Computed values

Formula, Case, Theory, Remark, Local density of states at the Fermi energy in cation plane 1 [per eV per cation], Local density of states at the Fermi energy in cation plane 2 [per eV per cation], Local density of states at the Fermi energy in cation plane 3 [per eV per cation], Local density of states at the Fermi energy in cation plane 4 [per eV per cation], Local density of states at the Fermi energy in cation plane 5 [per eV per cation], Local density of states at the Fermi energy in cation plane 6 [per eV per cation]
Pt(111)/wz-Ga0.67Sc0.33N(0001)/Pt(111) heterostructure under short-circuit conditions, "8 cation planes thick, ordered alloy with zigzag chains of the rarer cation, fcc Pt strained to fit the film, abrupt single-domain model, planes counted from the interface that the polarization points away from", r2SCAN+rVV10, not checked against measurements, 0.038, 0.0043, 0.00066, 0.00017, 0.00046, 0.0023
short-circuited W(110)/Pca2_1-Hf0.5Zr0.5O2(001)/W(110) heterostructure, "8 cation planes thick, ordered alloy, bcc W strained to fit the film, abrupt single-domain model, polarization counted from cubic fluorite, with W in place of all the outermost cations and 1 O added for each outermost cation at its top interface, polarized away from the top interface, planes counted from the interface that the polarization points away from", r2SCAN+rVV10, not checked against measurements; the film became distorted at an interface, 0.74, 0.015, 0.0010, 6.9e-05, 5.3e-05, 0.00060
"shorted parallel-plate capacitor made of (0001)-oriented WZ AlN and (111)-oriented, carbon-terminated TiC electrodes", "8 cation planes thick, rock-salt TiC strained to fit the film, abrupt single-domain model, planes counted from the interface that the polarization points away from", r2SCAN+rVV10, not checked against measurements, 0.019, 0.00056, 2.8e-05, 5.1e-06, 1.7e-05, 9.2e-05
(0001) slab of AlN in the wurtzite structure between the IrO2 faces of shorted SrIrO3(001) electrodes, "8 cation planes thick, cubic perovskite SrIrO3 strained to fit the film, single domain, planes counted from the interface that the polarization points away from", r2SCAN+rVV10, not checked against measurements; an electrode reconstructed; an interface reacted, 0.0030, 0.00034, 3.9e-05, 5.3e-06, 6.4e-06, 6.2e-05
short-circuited Ru(0001)/Pca2_1-Hf0.5Zr0.5O2(111)/Ru(0001) heterostructure, "6 cation planes thick, ordered alloy, hcp Ru strained to fit the film, abrupt single-domain model, polarization counted from cubic fluorite, with Ta in place of all the outermost cations and 1/2 O added for each outermost cation at its top interface, polarized toward the top interface, planes counted from the interface that the polarization points away from", r2SCAN+rVV10, not checked against measurements; the film became distorted at an interface, 0.081, 0.0048, 0.00028, 0.00026, 0.0047, 0.14
short-circuited Pt(001)/PbZr0.5Ti0.5O3(001)/Pt(001) capacitor with a tetragonal P4mm film, "17 cation planes thick, ending in (Zr,Ti)O2, ordered alloy, fcc Pt strained to fit the film, abrupt single-domain model, planes counted from the interface that the polarization points away from", r2SCAN+rVV10, not checked against measurements, 0.034, 0.0028, 0.00073, 3.9e-05, 1.3e-05, 9.9e-07
t-BaTiO3(001) (space group P4mm) between Co-terminated CoAl(001) electrodes in short circuit, "17 cation planes thick, ending in BaO, CsCl-type CoAl strained to fit the film, abrupt single-domain model, planes counted from the interface that the polarization points away from", r2SCAN+rVV10, not checked against measurements, 0.045, 0.027, 0.0013, 0.0012, 2.4e-05, 0.00018
ferroelectric Pca2_1 ZrO2(001) film sandwiched between Ti-terminated TiN(111) electrodes under short-circuit conditions, "8 cation planes thick, rock-salt TiN strained to fit the film, abrupt single-domain model, polarization counted from cubic fluorite, planes counted from the interface that the polarization points away from", r2SCAN+rVV10, not checked against measurements, 0.24, 0.020, 0.0026, 0.0013, 0.0050, 0.053
short-circuited Mo(110)/Pca2_1-Hf0.5Zr0.5O2(001)/Mo(110) heterostructure, "8 cation planes thick, ordered alloy, bcc Mo strained to fit the film, abrupt single-domain model, polarization counted from cubic fluorite, with Y in place of all the outermost cations and 1/2 O removed for each outermost cation at its top interface, polarized toward the top interface, planes counted from the interface that the polarization points away from", r2SCAN+rVV10, not checked against measurements, 0.10, 0.0063, 0.00036, 3.8e-05, 9.2e-05, 0.0010
Pt(111)/wz-Al0.67Sc0.33N(0001)/Pt(111) heterostructure under short-circuit conditions, "8 cation planes thick, ordered alloy with zigzag chains of the rarer cation, fcc Pt strained to fit the film, abrupt single-domain model, with Si in place of all the outermost cations at its top interface, polarized away from the top interface, planes counted from the interface that the polarization points away from", r2SCAN+rVV10, not checked against measurements, 0.013, 0.0028, 0.00019, 6.2e-05, 0.00034, 0.00077
short-circuited Al(111)/Pca2_1-Hf0.5Zr0.5O2(001)/Al(111) heterostructure, "8 cation planes thick, ordered alloy, fcc Al strained to fit the film, abrupt single-domain model, polarization counted from cubic fluorite, planes counted from the interface that the polarization points away from", r2SCAN+rVV10, not checked against measurements; the electrode is strained by up to 6.9%, 0.087, 0.0041, 0.00034, 3.6e-05, 7.5e-05, 0.0010
short-circuited Pt(001)/BaTiO3(001)/Pt(001) capacitor with a tetragonal P4mm film, "17 cation planes thick, ending in BaO, at -2% biaxial strain, fcc Pt strained to fit the film, abrupt single-domain model, planes counted from the interface that the polarization points away from", r2SCAN+rVV10, not checked against measurements, 0.015, 0.016, 0.00022, 0.0010, 8.7e-06, 6.6e-05